DFT results

## (Y_Hf, V_O) defect pair at the 180° domain wall parallel to (010) in the polar orthorhombic Pca2₁ phase of HfO₂, X2^- mode changes sign across the DW, polar layers unshifted (locally Pbca), q = +1, pair at (0, 0, 0) and (0.25, -0.25, -0.25) in the nonpolar reference cell, O_3c site, 1 pair/53 Å² of DW
LDA on r²SCAN+rVV10 geometries results
remark: not checked against measurements; the defect partly reverses its neighbours; the defect changes its form as the wall passes; a layer can be half reversed, so the wall's places are only nominal; uncorrected for its images' field, which can attract the wall
Eb to the domain wall (positive if attractive): -0.052 eV

## proton bound to O at the head-to-tail 90° domain wall on (101) in tetragonal PbTiO3, charge: +1, defect position (nonpolar parent cell): (0.5, 0, 0.5), domain-wall area per defect: 89 Å²
r²SCAN+rVV10 results
remark: not checked against measurements; the periodic cell distorts the wall's potential step; uncorrected for its images' field, which can attract the wall
Eb to the domain wall (positive if attractive): 0.110 eV
energy difference between the two domains (absolute value): 0.000 eV